Computed values

| formula | space group | case | functional | calculated energy band gap [eV] |
|---|---|---|---|---|
| monoclinic InAuNiSn intermetallic | C2/m, No. 12 | (010) slab, 4.1 Å thick | r2SCAN+rVV10 | 0.00 |